Calculated properties

| formula | case | theory | remark | result |
|---|---|---|---|---|
| bilayer of α-In2Se3-type Al2Te3 (fourfold side down) midway between AbBcA BaAcB and AbBcA CbBaC stacking | stacking written from the bottom layer up, anion sites capitalized | optB86b-vdW | not checked against measurements; rough, as the gap is nearly or fully closed; sensitive to the choice of valence shells | ΔE vs. AbBcA BaAcB stacking 20.72 meV per unit cell; interlayer spacing d (between the facing atomic planes) 3.572 angstrom |
| amorphous Ni50Zr50 with one added Zn atom | geometry-optimized from the largest cavities, site average | r2SCAN | a learned potential made the glass | Bader charge of Zn at rest -0.65 e; atoms-in-molecules (AIM) volume of Zn at its stable site 16.7 Å3; magnetic moment of Zn at rest 0 Bohr magnetons; equilibrium distance between Zn and the closest atom 2.39 angstrom |
| gaseous Nb(NEt2) | name: (diethylamido)niobium | binary-encounter-Bethe (BEB) theory on G0W0 levels//ωB97X-D3(BJ) | not checked against measurements | maximum total electron-impact ionization cross section 22.6 Å²; peak position of the electron-impact ionization cross section 65 eV |
| 4-atom Fe nucleus on a Ti(0001) substrate | non-reacted adsorption configuration | r2SCAN+rVV10 | this method missed its lab check; the slab's magnetism may be an artefact; its magnetic state differs between methods | ΔE(upright or heaped − flat-lying) 1.42 eV |
| non-crystalline SiO2 layer over a non-crystalline InGaZnO4 underlayer | Ga vacancy with added 2 H (charge +1; 2.1 Å into the amorphous InGaZnO4 from the interface; nearest its centre are H at 1.0 Å, H at 1.2 Å and O at 1.7 Å) in a stack | PBEsol on HSE06 geometries | atoms' shifts narrowly missed their lab check; one small model of the interface; includes a wider rearrangement of the stack; an unsure alignment; atoms move off their sites | O 1s ΔBE due to the defect (initial state, single atom, r = 3.6 Å from the defect centre) 0.32 eV; Zn 2p ΔBE due to the defect (initial state, single atom, r = 3.6 Å from the defect centre) 0.35 eV; Ga 2p ΔBE due to the defect (initial state, single atom, r = 3.6 Å from the defect centre) 0.09 eV; defect-induced In 3d BE shift without final-state effects (one atom 3.7 Å from the defect center, lower signed value of the 2 site types there) 0.03 eV; initial-state contribution to the defect-induced In 3d binding-energy shift ΔEB of an individual atom 3.7 Å from the defect center (algebraically higher of 2 distinct shifts at that distance) 0.59 eV; O 1s ΔBE due to the defect (initial state, single atom, r = 3.8 Å from the defect centre) -0.33 eV |
| thermal ALD of NiSi on Ni/Si-terminated NiSi(010) (axes b < a < c) from Ni(CO)4, then SiH3CH3 | doses: 10 Pa for 2 s then 100 Pa for 10 s, with 5 s purges | a mean-field microkinetic model on RPBE//rev-vdW-DF2 (worse than guessing on published processes) | this model missed its lab check; growth from the precursor alone may be false; the model has no sink for the precursor's carbon, so any that stays limits growth; saturation is unsure, as dense layers rebuild the surface; no growth of NiSi, with solid SiC favoured; that may be false, as this functional puts deposition too far uphill | net Ni gain per ALD cycle at a substrate temperature of 100 °C 0.020 atoms/nm²; net Si gain per ALD cycle at a substrate temperature of 100 °C 0.00 atoms/nm² |
| β-Ga2O3 | vacant O site next to S incorporated on the O sublattice (Va(O)–S(O)), ground-state configuration in each charge state | HSE06 | not checked against measurements | formation energy change ΔE_form of the defect in charge state 0 for a -1.5% hydrostatic change in cell volume 115 meV; formation energy change ΔE_form of the defect in charge state 0 for a +1.5% hydrostatic change in cell volume -120 meV; formation energy at -2% (001) biaxial strain relative to the unstrained crystal, q = 0 -11 meV; formation energy at +2% (001) biaxial strain relative to the unstrained crystal, q = 0 -29 meV; strain-induced shift in formation energy for charge state q = 0, uniaxial stress along [100], ε = -1% 24 meV; strain-induced shift in formation energy for charge state q = 0, uniaxial stress along [100], ε = +1% -32 meV |
| Cd–S bond oxidation in Cd(OH)(H2O)2-SH (CdS cluster model) by aqueous H2O2 | stepwise oxidative pathway, 1 M etchant, 3 added explicit waters | LC-ωPBE-D3(BJ)/SMD//B3LYP-D4 | this method missed its lab check; the change with temperature is unreliable; the metal has fewer neighbors than in many solids, so may react far more easily than its film; the metal may hold too few waters; ωB97M-V's barriers on metals are below measured ones | log10 of the per-bond transition state theory rate in s⁻¹ at 80 °C in 1 M etchant -11.1 |